Simulation summary

Calculations on a neutral yttrium-on-iridium antisite defect in Ir3VY2 in No. 166 (simulation box of 24 atoms) with r2SCAN-L yield a N(E) within ~0.4 eV of EF of 0.631 states/eV per atom.

With DFT-r2SCAN, we obtain for a neutral missing palladium atom (site 1 of 2) in Ba2Pd6SbSn in No. 12 (simulation box of 30 atoms) a N(E) within ~0.4 eV of EF of 0.414 states/eV per atom.

With r2SCAN+D3(BJ)-ATM, we obtain for a neutral Pt-on-Ru antisite (next to 6 Pt and 6 Ru) in Ru5Pt3 in Cmm2 (32-atom cell) a N(E) within ~0.4 eV of EF of 1.195 states/eV per atom.

Calculations on a neutral missing calcium atom in Au4Ca2Ga3Sn in No. 115 (simulation box of 30 atoms) with HSEsol yield a N(E) within ~0.4 eV of EF of 0.331 states/eV per atom.

Calculations on a neutral O interstitial in Zr2O in P-31m (27-atom cell) with DFT-PBEsol yield a N(E) within ~0.4 eV of EF of 0.437 states/eV per atom.

Calculations on a neutral Sc vacancy (site 3 of 3) in Sc5NO5 in C2/m (33-atom cell) with DFT-r2SCAN yield a N(E) within ~0.4 eV of EF of 0.197 states/eV per atom.

Calculations on a substitutional arsenic impurity at the phosphorus site in CdPPd5 in No. 123 (1 of 4 replaced) with r2SCAN+SOC yield a N(E) within ~0.4 eV of EF of 0.375 states/eV per atom.

With DFT-r2SCAN, we obtain for a neutral In-on-Y antisite in YIn3N4 in Pm-3m (32-atom cell) a N(E) within ~0.4 eV of EF of 0.156 states/eV per atom.

Calculations on Ca3Zn11 in No. 71 with DFT-HSE06 yield a N(E) within ~0.4 eV of EF of 0.322 states/eV per atom.

Calculations on a neutral Ta vacancy in TaCu3Zn2 in P4/mmm (24-atom cell) with DFT-r2SCAN yield a N(E) within ~0.4 eV of EF of 0.431 states/eV per atom.

Calculations on a neutral missing aluminum atom in Al3GeIrSnY3 in No. 143 (simulation box of 27 atoms) with HISS+SOC yield a N(E) within ~0.4 eV of EF of 0.247 states/eV per atom.

With DFT-PBEsol, we obtain for CaY2HfAs4 in P2/m a N(E) within ~0.4 eV of EF of 0.172 states/eV per atom.

Calculations on Mn2FePdNi8 in Amm2 with DFT-r2SCAN yield a N(E) within ~0.4 eV of EF of 0.529 states/eV per atom, an electron spin polarization in an energy window around EF of -38.96 % and a largest local spin magnetic moment μ_spin of 3.760 μ_B.

With OFR2, we obtain for a neutral tantalum-on-tungsten antisite defect in TaW2 in No. 139 (simulation box of 27 atoms) a N(E) within ~0.4 eV of EF of 0.521 states/eV per atom.

Calculations on YbNi4As2 in P42/mnm with DFT-PBEsol yield a N(E) within ~0.4 eV of EF of 1.969 states/eV per atom.

Calculations on a neutral H interstitial in CaAu6Zn6 in P6/mmm (39-atom cell) with HISS yield a N(E) within ~0.4 eV of EF of 0.261 states/eV per atom.

With DFT-PBEsol, we obtain for a substitutional cadmium impurity at the copper site in Ag7Cu2 in No. 148 (1 of 8 replaced) (remark: doubtful) a N(E) within ~0.4 eV of EF of 0.240 states/eV per atom.

With HSEsol, we obtain for a neutral tin-on-zinc antisite defect in La5SnZn2 in No. 140 (simulation box of 32 atoms) a N(E) within ~0.4 eV of EF of 0.869 states/eV per atom.

Calculations on a substitutional copper impurity at the cobalt site in full-Heusler AlCo2Fe (1 of 16 replaced) with HISS yield a N(E) within ~0.4 eV of EF of 0.292 states/eV per atom, an electron spin polarization in an energy window around EF of -11.68 %, a total spin moment ms of the cell of 42.66 μ_B and a largest local spin magnetic moment μ_spin of 3.287 μ_B.

With DFT-HSE06, we obtain for a substitutional cadmium impurity at the magnesium site in Al7Ba3Mg2 in No. 12 (1 of 6 replaced) a N(E) within ~0.4 eV of EF of 0.368 states/eV per atom.

Calculations on Sc2RuPd in P4/mmm with TM (remark: doubtful) yield a N(E) within ~0.4 eV of EF of 0.335 states/eV per atom.

With DFT-r2SCAN, we obtain for a substitutional lead impurity at the indium site in InLaNi2 in No. 51 (1 of 8 replaced) a N(E) within ~0.4 eV of EF of 0.646 states/eV per atom.

Calculations on a neutral missing oxygen atom (next to 2 Cr and 4 Mg) in CrMg6NiO8 in No. 123 (simulation box of 32 atoms) with DFT-r2SCAN yield a N(E) within ~0.4 eV of EF of 0.094 states/eV per atom, an electron spin polarization in an energy window around EF of -34.66 %, a total spin moment ms of the cell of 10.71 μ_B and a largest local spin magnetic moment μ_spin of 3.147 μ_B.

With DFT-PBEsol, we obtain for a neutral missing magnesium atom in La2MgPd2 in No. 127 (simulation box of 30 atoms) a N(E) within ~0.4 eV of EF of 0.703 states/eV per atom.

Calculations on a substitutional cobalt impurity at the palladium site in MnNb2Pd in No. 123 (1 of 8 replaced) with DFT-PBEsol yield a N(E) within ~0.4 eV of EF of 0.863 states/eV per atom.

With DFT-HSE06, we obtain for a neutral missing platinum atom (7-fold site) in Ca2PdPt8Sr in No. 12 (simulation box of 36 atoms) a N(E) within ~0.4 eV of EF of 0.454 states/eV per atom.

Calculations on Al substituting for Ga in La3Ni4Ga2 in C2/m (1 in 6) with r2SCAN+SOC yield a N(E) within ~0.4 eV of EF of 0.751 states/eV per atom.

With DFT-PBEsol, we obtain for a neutral niobium-on-aluminum antisite defect in Al2Co9Nb in No. 123 (simulation box of 48 atoms) a N(E) within ~0.4 eV of EF of 1.313 states/eV per atom, an electron spin polarization in an energy window around EF of -49.10 %, a total spin moment ms of the cell of 32.87 μ_B and a largest local spin magnetic moment μ_spin of 1.433 μ_B.

Calculations on Au substituting for Pt in FePtPdCu in I-4m2 (1 in 8) with DFT-PBEsol yield a N(E) within ~0.4 eV of EF of 0.583 states/eV per atom, an electron spin polarization in an energy window around EF of -47.44 %, a total spin moment ms of the cell of 30.3 μ_B and a largest local spin magnetic moment μ_spin of 3.179 μ_B.

Calculations on Au substituting for Pd (12-fold site) in ZrPd7As2 in Fmmm (1 in 21) with DFT-PBEsol yield a N(E) within ~0.4 eV of EF of 0.457 states/eV per atom.

With DFT-r2SCAN, we obtain for Fe2GaAl in Pm-3m a N(E) within ~0.4 eV of EF of 1.029 states/eV per atom, an electron spin polarization in an energy window around EF of -71.54 % and a largest local spin magnetic moment μ_spin of 2.422 μ_B.

Calculations on In2LaMgPd4 in No. 166 with SCAN+rVV10 yield a N(E) within ~0.4 eV of EF of 0.458 states/eV per atom.